the reaction Ru(PhEt)(chd)* + O* → Ru(PhEt)* + cyclo[CH(O)CH2CH2CHCHCH]* on Ru(0001) precovered with 5.0 O per nm², 1.59 nm² cell, PhEt: ethylbenzene, chd: 1,3-cyclohexadiene by harmonic transition-state theory on RPBE//rev-vdW-DF2 (remark: the barrier may be too high, as the path starts above the reactants' lowest state; the path may rise further; only an estimate, as no saddle converged; may be too fast, as any rise to the separated fragments isn't counted) -> log10 of the forward rate constant in s⁻¹ (200 °C, per site at unit coverages) -13.4, log10 of the forward rate constant in s⁻¹ (300 °C, per site at unit coverages) -8.4, log10 of the forward rate constant in s⁻¹ (400 °C, per site at unit coverages) -4.8
amorphous In-Ga-Zn-O (In:Ga:Zn = 5:1:6), O atom (bonded to 1 In and 2 Zn; 2.66 Å from the defect) at interstitial H (charge -1; as H on metal; nearest metals Zn at 1.7 Å, In at 1.9 Å, Zn at 2.2 Å, Zn at 3.3 Å and In at 3.5 Å) by DFT (r2SCAN) (remark: such values missed their lab check; a learned potential made the glass; usually not the lowest form at this charge) -> quadrupole coupling C_Q of ¹⁷O 3.02 MHz, field-gradient asymmetry η 0.24
purple plague (Fm-3m), freestanding 0.69 nm (111) film, [1-21] transport at 300 K, 6 atomic layers, two Al-terminated surfaces with an as-cut outer Al–Au interlayer distance of 0.87 Å by PBEsol on rescaled r²SCAN geometries (remark: not checked against measurements) -> ballistic conductance per width (Fermi level shifted by -0.2 eV) 7.03 G₀/nm, ballistic conductance per width (Fermi level shifted by -0.1 eV) 6.26 G₀/nm, ballistic conductance per width (Fermi level shifted by +0.1 eV) 7.78 G₀/nm, ballistic conductance per width (Fermi level shifted by +0.2 eV) 6.84 G₀/nm
amorphous Ga<sub>2</sub>O<sub>3</sub> (a-Ga<sub>2</sub>O<sub>3</sub>), O atom (neighbours Ga at 1.91 Å (which has 4 O), Ga at 1.93 Å (5 O), Ga at 2.24 Å (5 O), Ga at 2.27 Å (5 O); 1.55 Å from the defect) at an O vacancy (charge +2; the missing O was bonded to 3 Ga; nearest metals Ga at 1.7 Å, Ga at 2.0 Å, Ga at 2.8 Å, Ga at 3.3 Å and Ga at 3.3 Å) by r²SCAN ΔSCF (remark: not checked against measurements; a learned potential made the glass; includes a lasting rearrangement of the glass; without the cell's charged background, about 0.2 eV higher per unit of positive charge) -> core-level O 1s binding-energy shift (relative to its element's mean in the defect-free film) 0.11 eV
bare, unpassivated (001) surface of the C54 polymorph of TiSi<sub>2</sub>, Mo atom (bonded to 6 C) of intact adsorbed Mo(CO)6, surface coverage 0.64 nm⁻² by r²SCAN on r²SCAN+rVV10 geometries (remark: the thin slab distorts; the surface is metastable, as it has a lower form; at best metastable, as a reacted form is lower) -> Bader charge of Mo (ground state) 1.39 e, Bader charge of Mo (with the core hole, counting its charge) 1.04 e, adsorbate's gain of Bader electrons with the core hole (which overstates the charge transfer) 0.81
zircon (ZrSiO<sub>4</sub>), (H<sub>i</sub> + H<sub>i</sub>) complex, charge +1, spin 1/2, about C1 symmetry, nucleus: O with 1 Si at 1.61 Å and 2 Zr at 2.16 to 2.21 Å, 2.16 Å from the atom with the most spin by r²SCAN on HSE06 geometries (remark: this charge is never the stable one) -> net spin on the atom (in its Voronoi cell) 0.034 electrons
α-quartz SiO2 (P3221), Hf on Si's site next to a vacancy of Si, in its lowest form at each charge by hybrid DFT (HSE06) (remark: depends on the cell's size; not checked against measurements) -> lowest principal value of the elastic dipole (positive if it expands the crystal) (charge 0) -6.3 eV, middle principal value of the elastic dipole (positive if it expands the crystal) (charge 0) 1.9 eV, highest principal value of the elastic dipole (positive if it expands the crystal) (charge 0) 4.7 eV
uncoated W<sub>2</sub>N(001) in the tetragonal β-Mo<sub>2</sub>N structure type, ordered monolayer of the thiol C10H5F17S (R-SH → RS* + ½ H2, R = 1H,1H,2H,2H-perfluorodecyl), Γ = 3.64 molecules nm⁻², 2/cell by rev-vdW-DF2 (remark: this kind of calculation missed its lab check; such changes were mostly too negative) -> change in work function on coating 0.17 eV
N substituting for O near the a-HfO<sub>2</sub>/a-InGaZn<sub>4</sub>O<sub>7</sub> interface, a-InGaZn<sub>4</sub>O<sub>7</sub> side, 0.8 Å from interface 2, local coordination 1 Hf + 1 In + 2 Zn by HISS (remark: one site in one model; a metastable level in HSE06; includes a wider rearrangement of the stack; not converged with the cell's size; the same calculation in HSE06 missed its lab check) -> transition level above valence band of amorphous InGaZn4O7 (+3/+2) 2.35 eV
quartz-type germanium dioxide, point defect H<sub>i</sub>, charge +1, C1 symmetry, local vibrational mode: the 3rd highest of 3, a bend or wag of H across its bond to O, in a phonon gap by DFT (r2SCAN) (remark: its lab check passed, but had no case like this) -> isotope shift of the harmonic wavenumber (¹⁸O in place of ¹⁶O at an O 0.99 Å from the defect's H) -3.0 cm-1
polar orthorhombic zirconia, point defect Ba<sub>Zr</sub> by DD-RSH-CAM -> transition level above valence band (0/-2) 2.26 eV, transition level below conduction band (0/-2) 4.22 eV
short-circuited Ru(0001)/Hf<sub>0.5</sub>Zr<sub>0.5</sub>O<sub>2</sub>(111)/Ru(0001) capacitor with a polar Pca2_1 film, 6 cation planes thick, ordered alloy, hcp Ru strained to fit the film, abrupt single-domain model, polarization relative to cubic fluorite, W replacing the metal in the top electrode's first plane, P pointing toward the top interface by r²SCAN+rVV10 (remark: not checked against measurements; the film became distorted at an interface) -> shift of the top interface's electron barrier from the unmodified interface's -0.78 eV
titanium dioxide (P4<sub>2</sub>/mnm), rutile structure, uniaxial tensile stress along [100] by DFT (r2SCAN) (remark: past the first instability in r2SCAN) -> transverse strain (perpendicular to the load and to [010], at 17.5% tensile strain) -2.6 %, transverse strain (perpendicular to the load and to [010], at 20% tensile strain) -2.8 %, transverse strain (perpendicular to the load and to [010], at 22.5% tensile strain) -3.1 %, transverse strain (perpendicular to the load and to [010], at 25% tensile strain) -3.3 %, transverse strain (perpendicular to the load and to [010], at 27.5% tensile strain) -3.4 %, transverse strain (perpendicular to the load and to [010], at 30% tensile strain) -3.6 %
diamond (carbon), (H<sub>i</sub> + C<sub>i</sub>) complex, N↑ − N↓ equivalent to 0 μB at q = +1 and 1 μB at q = 0 by hybrid DFT (HSE06) (remark: such energies were too low in their lab check) -> vertical emission energy if radiative (electron capture at charge +1) 4.09 eV, vertical photoionization energy (electron release from charge 0) 4.31 eV, vertical emission energy if radiative (hole capture at charge 0) 0.99 eV, vertical photoionization energy (hole release from charge +1) 1.21 eV
interstitial H near the interface of Si2N2O on Si(001), 2.7 Å into the Si from interface 1, bonded to 1 N at charge +1, bonded to 1 Si at charge -1 by hybrid DFT (HSE06) (remark: one site in one model; one charge is only metastable; its depth differs with its charge; this method missed its lab check) -> transition level above valence band of Si (+1/0) 1.32 eV, transition level below conduction band of Si (+1/0) -0.20 eV, transition level above valence band of amorphous Si2N2O (+1/0) 2.82 eV, transition level below conduction band of amorphous Si2N2O (+1/0) 2.19 eV
GaAlAs2 (P-4m2) with Zn on 6.25% of the Al sites (6.8×10²⁰ cm⁻³), ordered alloy, periodic array of neutral dopants, at the undoped r2SCAN lattice, no spin-orbit coupling by DFT (r2SCAN) (remark: not checked against measurements) -> theoretical band gap of the undoped host 1.448 eV
fcc Cu Σ7 (111) twist boundary with Ti, substitutional at Cu site, 0.86 solute atoms/nm² by PBEsol + Landauer transport (remark: the same calculation in r2SCAN missed its lab check on pure metals' clean boundaries; the solute changed the boundary's structure; may not be converged) -> specific resistance added to the clean boundary's 0.079 fΩ m², specific resistance 0.185 fΩ m², mean electron reflection probability 17.1 %, Landauer conductance per area 0.9247 ×10¹⁵ S/m²
aqueous cleavage of the Ge-Ge bond of Ge(OH)2-Ge on an edge of a ten-atom cage cut from germanium and capped with H, as on a (100) face (a cluster model of germanium) by OH⁻, 3 extra explicit H2O, [etchant] = 1 M, associative pathway by r²SCAN-D4/SMD//B3LYP-D4 (remark: this method missed its lab check; ωB97M-V's barriers for Ge and SiGe are far above those from measured etch rates) -> Gibbs energy barrier at 25 °C (largest rise from the reactants or any minimum reached first) 60.7 kJ/mol, log10 of the Eyring rate per bond in s⁻¹ (25 °C, 1 mol/L of etchant) 2.2
tungsten (Im-3m), ordered alloy with Mn substituting for 1 of 16 W atoms, neutral W<sub>15</sub>Mn supercell, space group Pm-3m, uniaxial tension along [100], transverse stresses relaxed by RPBE (remark: not checked against measurements; earlier instabilities weren't tested) -> ideal tensile strength (first peak of the true stress) 24.8 GPa, engineering tensile strain at the peak stress 15 %, change in the ideal tensile strength from the pure host's -9.6 %
amorphous In-Zn-O with In:Zn = 1:2, O atom (bonded to 1 In and 3 Zn; 2.63 Å from the defect) at interstitial H (charge +1; as a hydroxyl; nearest metals Zn at 2.4 Å, Zn at 2.5 Å, Zn at 2.6 Å, Zn at 2.7 Å and In at 2.7 Å) by DFT (r2SCAN) (remark: such values missed their lab check; a learned potential made the glass) -> quadrupole coupling C_Q of ¹⁷O 5.02 MHz, field-gradient asymmetry η 0.32
gaseous SiMe2(OiPr), name: isopropoxodimethylsilicon by G0W0@ωB97X-D3(BJ)//ωB97X-D3(BJ) (remark: not checked against measurements) -> binding energy of occupied level 13 (counted from the highest, with levels of like energy grouped) 15.1 eV, binding energy of occupied level 14 (counted from the highest, with levels of like energy grouped) 15.6 eV, binding energy of occupied level 15 (counted from the highest, with levels of like energy grouped) 17.4 eV, binding energy of occupied level 16 (counted from the highest, with levels of like energy grouped) 19.5 eV, binding energy of occupied level 17 (counted from the highest, with levels of like energy grouped) 22.3 eV, binding energy of occupied level 18 (counted from the highest, with levels of like energy grouped) 22.5 eV
IrO2 (P42/mnm), interstitial Cl, Cl takes a site of O and pushes that atom out, under 1 bar of Cl2, if no compound forms by RPBE on rescaled r²SCAN geometries (remark: not checked against measurements) -> log10 of the solubility in Cl atoms per host atom (100 °C) -88.7, log10 of the solubility in Cl atoms per host atom (400 °C) -51.0, log10 of the solubility in Cl atoms per host atom (800 °C) -33.5
Cl-terminated Si(111) (one Cl per surface Si atom), etch step (*Si)3SiCl + H2O(g) → (*Si)2SiCl(OH) + *SiH (H2O breaking the Si-Si back bond), 1.15 nm² supercell by transition-state theory on HSE06-D3(BJ)//r²SCAN+rVV10 with a ωB97M-V cluster correction (remark: r2SCAN+rVV10 missed its lab check on barriers) -> log10 of the rate of crossing the barrier in s⁻¹ (from the gas at 1 Torr, per free site, 25 °C) -35.1, log10 of the rate of crossing the barrier in s⁻¹ (from the gas at 1 Torr, per free site, 250 °C) -19.1, log10 of the rate of crossing the barrier in s⁻¹ (from the gas at 1 Torr, per free site, 600 °C) -10.4
HfZrO4 (Pc), Si on Hf's site next to interstitial O, polar orthorhombic phase, Hf and Zr in alternate (001) planes, charge +2, at a 4-fold site of O, C1 symmetry, local vibrational mode: the 2nd highest of 5 by HSE06 at r²SCAN's lattice (remark: its lab check passed, but had no case like this) -> harmonic wavenumber 934 cm-1